Simulation summary

Within one-shot HSE06 on r2SCAN+rVV10 orbitals and geometries, a free-standing (010) film of 3 cation layers cut from polar orthorhombic (Pca21) HfO2 (polar axis c, bare) (remark: not checked against measurements; it may have no barrier to the lower form; only metastable; the k-mesh can miss a band edge) is found to have an electron affinity (from the bulk band edge, face with the higher vacuum level) of 2.61 eV and an electron affinity (from the bulk band edge, face with the lower vacuum level) of 2.39 eV.

Within one-shot HSE06 on r2SCAN+rVV10 orbitals and geometries, a free-standing (010) film of 6 cation layers cut from antipolar orthorhombic (Pbca) ZrO2 (indexed on a 10.1 × 5.3 × 5.1 Å cell, with 2 × (O replaced by NH) on each face per 51 Å² cell) (remark: not checked against measurements; sensitive to the arrangement of H; the k-mesh can miss a band edge) is found to have an electron affinity (from the bulk band edge, mean of both faces) of 2.63 eV.